DFT results

Within rev-vdW-DF2, the reaction RuCl* → Ru* + Cl* on Ru(0001) (remark: this method puts whole depositions too far uphill) is found to have an energy of reaction with all species adsorbed separately of -0.14 eV.
Within r2SCAN with HSE06 band edges, Fe on Zn's site in zinc-blende ZnSe (F-43m) (remark: this method missed its lab check) is found to have a highest stable charge state of 1 e.